Calculated properties

At the scalar-relativistic r2SCAN level, a free pair of neutral aluminum and silicon atoms (lowest electronic state found, spin-unrestricted) shows a total spin squared ⟨S²⟩ at an interatomic distance of 1.5 Å of 0.77, a total spin squared ⟨S²⟩ at an interatomic distance of 1.6 Å of 0.77, a total spin squared ⟨S²⟩ at an interatomic distance of 1.8 Å of 0.78, a total spin squared ⟨S²⟩ at an interatomic distance of 2 Å of 3.75 and a total spin squared ⟨S²⟩ at an interatomic distance of 2.2 Å of 3.75.
According to scalar-relativistic r2SCAN, a free pair of neutral magnesium and germanium atoms (lowest electronic state found, spin-unrestricted) has a total spin squared ⟨S²⟩ at an interatomic distance of 1.1 Å of 2.01, a total spin squared ⟨S²⟩ at an interatomic distance of 1.2 Å of 2.01, a total spin squared ⟨S²⟩ at an interatomic distance of 1.3 Å of 2.01, a total spin squared ⟨S²⟩ at an interatomic distance of 1.4 Å of 2.01, a total spin squared ⟨S²⟩ at an interatomic distance of 1.5 Å of 2.10 and a total spin squared ⟨S²⟩ at an interatomic distance of 1.6 Å of 2.12.
According to scalar-relativistic r2SCAN, a free pair of neutral aluminum and yttrium atoms (lowest electronic state found, spin-unrestricted) has a total spin squared ⟨S²⟩ at an interatomic distance of 0.5 Å of 2.01, a total spin squared ⟨S²⟩ at an interatomic distance of 0.6 Å of 0.00, a total spin squared ⟨S²⟩ at an interatomic distance of 0.7 Å of 0.00, a total spin squared ⟨S²⟩ at an interatomic distance of 0.8 Å of 0.00, a total spin squared ⟨S²⟩ at an interatomic distance of 0.9 Å of 6.07 and a total spin squared ⟨S²⟩ at an interatomic distance of 1 Å of 6.09.
According to scalar-relativistic r2SCAN, a free pair of neutral copper and antimony atoms (lowest electronic state found, spin-unrestricted) has a total spin squared ⟨S²⟩ at an interatomic distance of 0.7 Å of 0.00, a total spin squared ⟨S²⟩ at an interatomic distance of 0.8 Å of 0.00, a total spin squared ⟨S²⟩ at an interatomic distance of 0.9 Å of 0.00, a total spin squared ⟨S²⟩ at an interatomic distance of 1 Å of 0.00, a total spin squared ⟨S²⟩ at an interatomic distance of 1.1 Å of 2.01 and a total spin squared ⟨S²⟩ at an interatomic distance of 1.2 Å of 2.01.
At the scalar-relativistic r2SCAN level, a free pair of neutral technetium and tin atoms (lowest electronic state found, spin-unrestricted) shows a total spin squared ⟨S²⟩ at an interatomic distance of 2.4 Å of 4.52.
According to scalar-relativistic r2SCAN, a free pair of neutral beryllium and silver atoms (lowest electronic state found, spin-unrestricted) has a total spin squared ⟨S²⟩ at an interatomic distance of 0.125 Å of 3.75, a total spin squared ⟨S²⟩ at an interatomic distance of 0.15 Å of 3.75, a total spin squared ⟨S²⟩ at an interatomic distance of 0.2 Å of 3.75, a total spin squared ⟨S²⟩ at an interatomic distance of 0.25 Å of 0.76, a total spin squared ⟨S²⟩ at an interatomic distance of 0.3 Å of 0.77 and a total spin squared ⟨S²⟩ at an interatomic distance of 0.35 Å of 0.76.
According to scalar-relativistic r2SCAN, an isolated pair of neutral Ti and Mo atoms (lowest electronic state found, spin-unrestricted) has a total spin squared ⟨S²⟩ at an interatomic distance of 2 Å of 2.41.
At the scalar-relativistic r2SCAN level, an isolated pair of neutral He and Hf atoms (lowest electronic state found, spin-unrestricted) shows a total spin squared ⟨S²⟩ at an interatomic distance of 1.4 Å of 2.02, a total spin squared ⟨S²⟩ at an interatomic distance of 1.5 Å of 2.03, a total spin squared ⟨S²⟩ at an interatomic distance of 1.6 Å of 2.05, a total spin squared ⟨S²⟩ at an interatomic distance of 1.8 Å of 2.07, a total spin squared ⟨S²⟩ at an interatomic distance of 2 Å of 2.09 and a total spin squared ⟨S²⟩ at an interatomic distance of 2.2 Å of 2.11.